Simulation summary

HSE06 gives Hf<sub>0.5</sub>Zr<sub>0.5</sub>O<sub>2</sub> in the polar orthorhombic Pca2_1 structure with Se substituted on 6.25% of the anion sites (stress-free, one Hf<sub>16</sub>Zr<sub>16</sub>O<sub>60</sub>Se<sub>4</sub> SQS, monodomain, 1 = long axis, 3 = polarization direction with fluorite as the nonpolar reference) (remark: not checked against measurements) a stiffness matrix element C11 of 305 GPa, a stiffness matrix element C22 of 309 GPa, a stiffness matrix element C33 of 325 GPa, a stiffness matrix element C23 of 120 GPa, a stiffness matrix element C13 of 91 GPa and a stiffness matrix element C12 of 145 GPa.